Computed values

InPt₂Sc₂ in P4/mbm, tetragonal was studied in DFT (r2SCAN), where its D_calc equals 10.38 g/cm^3, its decomposition energy (negative if stable) equals 2 meV/atom, its cohesive energy E_c equals 5.51 eV atom⁻¹ and its electronic DOS g(E_F) equals 0.51 per eV per atom.